Simulation summary

According to DD-r²SCAN, F incorporated on the C sublattice in 4H-CSi (ground-state structure at each charge state q) (remark: not checked against measurements) has a relaxation volume of the defect with charge 0 of 6.3 Å^3, a strain derivative of the formation energy in charge state 0 under tensile biaxial strain in the (001) plane of -41 meV/%, a strain derivative of the defect formation energy for uniaxial stress along [100] (tensile strain positive), charge state 0, minimum over defect orientations of -78 meV/% and a dE_f/dε for uniaxial stress ∥ [100] (ε > 0 in tension, q = 0, max. over orientations) of 108 meV/%.
According to DD-r²SCAN, a Ti–F defect pair (Ti_Hf–F_O) in o-HfO2 (Pca21) (ground-state structure at each charge state q) (remark: not checked against measurements) has a relaxation volume of the defect with charge 0 of -1.3 Å^3.